DFT results

Q: What does rMS-RPBEl give for a (001)-oriented surface of Ti2Rh3 (I4/mmm) (7.5 Å slab)?
A: The electronic DOS in a window of about ±0.2 eV centered on the Fermi energy is 1.021 states/eV per atom.

Task: estimate the PBEsol result for a Mg dopant on a Be site in Li2BeSiTe4 (I-4) (substituted fraction x = 1/4).
Answer: substitution energy -0.78 eV

Task: estimate the HSE06 result for a Zr dopant on a Sn site in RaB2SnO6 (R-3) (substituted fraction x = 1/7).
Answer: unit cell dimension a 5.090 Å, lattice parameter c 17.92 Å, mean dopant–neighbour distance over the 6 closest atoms 2.081 Å and volumetric strain based on volume per atom 0.191 %

Q: What does rVV10 give for a 2D slab of LiInI4O12 (P-1) (1 ML)?
A: The cleavage energy Ecl is 0.69 J/m^2.

Task: estimate the PET-OMat-S (machine-learned potential) result for the neutral Al self-interstitial in In2Al4N5As (P3m1) (48-site supercell, all Δμ = 0 relative to the elemental phases).
Answer: ΔEf 3.14 eV

Q: What does PBEsol give for the (100) surface of HfTaNb (I4mm) (6.7 Å film)?
A: The γ_surf is 2.36 J/m^2.

Q: What does LDA give for the (110) surface of RuPdGa2 (P4/mmm) (6.5 Å film)?
A: The WF is 4.91 eV.

Task: estimate the HSE06 result for Sc3RuGa3Ge2 (P31m).
Answer: electronic DOS in a window of about ±0.4 eV centered on the Fermi energy 0.193 states/eV per atom